Computed values

HfSi5Mo2Ru4 in I4/mmm by PET-OMAD-S (machine-learned potential) -> lowest optical phonon at the zone centre (negative if imaginary) 98.16 cm⁻¹
WMoRh2 in Pmm2 by MACE-MPA-0 (machine-learned potential) -> bulk modulus 302 GPa
RbRhTe2 in R-3m, on the lattice of KRhTe2 by DFT-LDA -> calculated smallest direct gap 0.586 eV
Nb2FeNiSn2 in I-42d by DFT (PBEsol) -> formation energy -0.32 eV/atom